Computed values

| compound | system | functional | remark | result |
|---|---|---|---|---|
| hydroxylated α-cristobalite SiO2(101) with 4.9 single silanols per nm² | reaction O-H* + SiMe3(NHSiMe3) → O-SiMe3* + SiMe3(NH2) (first ligand exchange), in-plane supercell area 1.63 nm² | HSE06-D3(BJ)//r2SCAN+rVV10 | not checked against measurements | adsorption energy before reaction (negative if bound) -1.01 eV; reaction energy (from the separated reactants to the separated products) -0.79 eV; reaction energy (from the separated reactants to the separated products, at the best site found) -0.89 eV; reaction energy (from the separated reactants to the adsorbed products, before desorption) -1.39 eV; desorption energy of the gaseous product 0.60 eV |
| silicon (100) surface in the 2×1 reconstruction with one chlorine atom at each end of every dimer | etch step (*Si)2SiCl2 + H2O(g) → (*Si)SiCl2(OH) + *SiH (H2O breaking the Si-Si back bond; once the site has reacted with 1 Cl2), A_cell = 1.18 nm² | rev-vdW-DF2//r2SCAN+rVV10 | not checked against measurements; includes the strain of a crowded layer | adsorption energy before reaction (negative if bound) -0.14 eV; reaction energy (from the separated reactants to the product) -1.38 eV |